Simulation summary

LaCoSi2 (space group Cmcm); vdW-DF-C09; density of states within about 0.2 eV of the Fermi level: 0.595 states/eV per atom; spin polarisation near the Fermi level: 19.32 %; largest spin moment on one atom: 0.374 μB